{"formula": "In4Ga4SSe7", "sg": "P3m1", "case": "at 4 GPa", "xc": "PBE+D3(BJ)", "relative change in volume ΔV/V0 [%]": -9.259}
{"formula": "orthorhombic GaAlPAs", "sg": "No. 25", "case": "uniaxial strain ε = -0.8% along [010]", "xc": "rSCAN", "computed energy gap [eV]": 1.53}
{"formula": "monoclinic SnGeSi5C5", "sg": "No. 8", "case": "+2% biaxial strain in (001), no Poisson relaxation", "xc": "vdW-DF-cx", "DOS within ~0.4 eV of EF [states/eV per atom]": 0.157}
{"formula": "MgSn3", "sg": "Cmmm", "xc": "SevenNet-0 (machine-learned potential)", "Hill shear modulus [GPa]": 2.83, "Young's modulus (Voigt–Reuss–Hill average) [GPa]": 8.29, "isotropic Poisson ratio (VRH)": 0.466, "polycrystalline longitudinal sound velocity [km/s]": 2.712, "speed of sound (shear waves, polycrystal) [km/s]": 0.685, "Debye temperature from elastic constants [K]": 78.37}
{"formula": "rhombohedral TaNbMoP3", "sg": "No. 146", "xc": "SevenNet-0 (machine-learned potential)", "remark": "without LO-TO splitting", "maximum zone-center phonon frequency (no LO-TO splitting) [cm^-1]": 300}
{"formula": "hexagonal Hf3Co3Ge2Si", "sg": "No. 189", "xc": "PBEsol", "cell volume per atom [Å³ per atom]": 14.4}
{"formula": "rhombohedral BiInCr2O6", "sg": "No. 146", "xc": "PBE+U", "a-axis lattice constant [Å]": 5.469, "c [Å]": 13.95}
{"formula": "orthorhombic SnGeO4", "sg": "No. 65", "case": "uniaxial strain ε = -0.75% along [010]", "xc": "PBE", "a-axis lattice constant [Å]": 6.519, "b [Å]": 6.595, "c [Å]": 3.094, "density ρ [g/cm3]": 6.374, "average nearest-neighbor distance ⟨dNN⟩ [Å]": 1.949, "shortest O nearest-neighbour distance [Å]": 1.906}